* tetragonal MnCo2Ir (space group P4/nmm): r2SCAN net magnetic moment μ 0.0 μB per atom
* triclinic Co2Au2O5 (space group P-1): r²SCAN+U volume 12 Å3/atom
* Ti3CrC4 (space group I4/mmm), double counting: fixed, bands: r2scan, kelvin: 600: r²SCAN+DMFT at 600 K with a fixed double counting minimum of the magnetic-ion character at the VBM and at the CBM (DMFT, 0 if gapless or if the gap is set by a wide band) 0.00 %
* monoclinic ZnScNb2N5 (space group P2/m): r²SCAN+rVV10 ρ 5.35 g/cm3, decomposition energy (negative if stable) 67 meV per atom, energy of cohesion 6.02 eV/atom